Crystal; Case; Method; Remark; Cell length a [Å]
rock salt GaN with Ca on 12.5% of the cation sites and Sn on 12.5% of the cation sites; stress-free, one quasi-random Ga36Ca6Sn6N48 cell; LDA; not checked against measurements; 4.387